Simulation summary

At the transition-state theory on r2SCAN+rVV10 (no better than guessing on published processes) level, the initial uptake of RuO4 after the inhibitor pyridine (100 Pa; a full layer wherever it stays) on uncovered TiN(100) compared with amorphous SiO2 having an OH density of 4.1 nm⁻² (precursor at 10 Pa) (remark: this method missed its lab check on sticking probabilities; first steps on ideal surfaces, not a film's selectivity; one patch of a glass that a learned potential made; the limits are for a further step that takes 1 s or no time; the slab has a lower form; this approach missed its lab check on selectivity; uptake on TiN(100) may be too high) shows a lower-bound log₁₀ uptake-rate ratio, TiN(100)/SiO2, at 150 °C of 11.3, a lower-bound log₁₀ uptake-rate ratio, TiN(100)/SiO2, at 250 °C of 10.0, a lower-bound log₁₀ uptake-rate ratio, TiN(100)/SiO2, at 350 °C of 9.1, a log10(r_TiN(100)/r_SiO2) upper bound (150 °C) of 23.4, a log10(r_TiN(100)/r_SiO2) upper bound (250 °C) of 22.0 and a log10(r_TiN(100)/r_SiO2) upper bound (350 °C) of 21.1.
At the TASK level, an N dangling bond (backed by three Ga) with added H near the interface of Al2SiO5 on GaN(0001) (1.2 Å into the GaN from interface 2, the N face, (000-1), of GaN against Al2SiO5) (remark: one site in one model; shallow levels aren't counted; a lower structure may be missing) shows a stable charge state q at EF = EV (GaN) of 1 e and a q (EF at GaN CBM) of 0.00 e.
At the scalar-relativistic MP2 level, the copper–xenon neutral-atom pair in isolation (lowest electronic state found, relative to the separate atoms) (remark: not checked against measurements) shows an interaction energy at a separation of 2.2 Å of 0.596 eV, an interaction energy at a separation of 2.4 Å of 0.226 eV and an interaction energy at a separation of 2.6 Å of 0.099 eV.
At the scalar-relativistic r2SCAN level, the oxygen–lead neutral-atom pair in isolation (lowest electronic state found, the interaction energy over the bare nuclei's repulsion) (remark: not checked against measurements; lacks spin-orbit coupling, which matters here) shows a screening function of the repulsive pair potential at 1.5 Å of 0.000124, a screening function of the repulsive pair potential at 1.6 Å of -0.000387 and a screening function of the repulsive pair potential at 1.8 Å of -0.000911.
According to r2SCAN-D4/SMD//B3LYP-D4, the aqueous cleavage of the Si-N bond of Si(OSiH3)2(OH)-NHSiH3 (a cluster model of silicon oxynitride) by H3PO4 (3 further explicit waters, etchant at 1 mol/L, associative path) (remark: this method missed its lab check; ωB97M-V's Si-N barriers are far below those from measured etch rates) has a Gibbs free energy barrier at 25 °C (largest rise from the reactants or any preceding minimum) of 38.4 kJ mol⁻¹ and a common logarithm of the transition-state theory (TST) rate per bond per second in 1 molar etchant at 25 °C of 6.1.
According to PBEsol ΔSCF on r2SCAN+rVV10 geometries, a C atom (bonded to H, 2 C and Mg; one of 6 alike) of intact adsorbed MgCp2 on amorphous HfO2 with 6.7 OH per nm² (coverage 0.84 per nm²) (remark: its lab check passed, but had no case like this; one small patch, and a learned potential made the glass; partly dissociated, with a bond stretched by over 18%) has a binding energy Eb of the carbon 1s level with respect to the vacuum level of the surface without adsorbates (calibrated to one measured line) of 288.10 eV.
At the r2SCAN+rVV10 level, a free-standing (100) film of 8 cation layers cut from tetragonal (P42/nmc) ZrO2 (indexed on a 3.6 × 3.6 × 5.2 Å cell, with 3 HF taken up on each face per 37 Å² cell) (remark: not checked against measurements; it may have no barrier to the lower form; sensitive to the arrangement of H; only metastable) shows an absolute value of the vacuum-level discontinuity across the film of 0.33 eV.
At the LAK on r2SCAN geometries level, an O atom (bonded to 3 In and 1 Zn; 3.23 Å from the defect) at interstitial H (charge -1; as H on metal; nearest metals Zn at 1.7 Å, In at 1.9 Å, In at 2.9 Å, Zn at 3.1 Å and In at 3.5 Å) in amorphous oxide with a metal composition of In:Ga:Zn = 5:1:3 (remark: such values missed their lab check; a learned potential made the glass; usually not the lowest form at this charge; includes a lasting rearrangement of the glass) shows a ¹⁷O quadrupolar coupling constant C_Q of 1.25 MHz.
According to RPBE//rev-vdW-DF2, the reaction Mo(N(CH3)2)* → Mo* + N(CH3)2* on Si-terminated tetragonal MoSi2(112) (remark: this method puts whole depositions too far uphill) has a ΔEr (each adsorbed species calculated separately) of 0.14 eV.
According to r2SCAN-D4//ωB97X-D3(BJ), the vapor-phase ligand metathesis of RhCl3 with Al(C2H5)3 giving Rh(C2H5)Cl2 and Al(C2H5)2Cl (remark: not checked against measurements; a ground state's spin is unsure) has an enthalpy of the singlet transition state for step 2 of 2 relative to the separated reactants at 298 K of -250.6 kJ mol⁻¹.
According to r2SCAN ΔSCF on r2SCAN+rVV10 geometries, a surface Si atom (bonded to F and 2 Si, and to C of the adsorbate; 1.4 Å below the adsorbate-free surface's top heavy atom) beside reacted pyridine (inserted into a surface Si-Si bond) on F-terminated Si(100)-(2×1) (one F per dimer atom) (coverage 0.85 per nm²) (remark: other products may be lower) has a binding energy Eb of the silicon 2p3/2 level with respect to the vacuum level of the surface without adsorbates (calibrated to one measured line) of 106.61 eV, a Si 2p3/2 core-level shift with respect to the substrate line of 1.07 eV, a Si 2p3/2 CLS in the initial-state approximation, relative to the substrate peak of 0.57 eV and a core-hole screening contribution to the Si 2p3/2 BE shift relative to the substrate signal of 0.50 eV.
According to TASK, near-interfacial V_O in an amorphous Al2O3/InGaZnO4 bilayer, both layers amorphous (4.3 Å into the amorphous Al2O3 from interface 1, at a site bonded to 4 Al) (remark: one site in one model; one charge is only metastable; includes a wider rearrangement of the stack; a lower structure may be missing; the same calculation in HSE06 missed its lab check) has a +2/+1 trap level above the valence band edge of amorphous InGaZnO4 of 3.46 eV and a +2/0 trap level above the valence band edge of amorphous InGaZnO4 of 3.42 eV.